Task: estimate the PBEsol result for perovskite-phase CaTiO3 with Sr occupying 1 of the Ca sites and Hf occupying 1 of the Ti sites in 8 formula units (single SQS, relaxed to zero stress) (remark: not checked against measurements; the perovskite cell's tilts and polarity may come from its cation order).
Answer: relative energy ΔE referenced to 0.875 perovskite CaTiO3 and 0.125 perovskite SrHfO3 55.2 meV per formula unit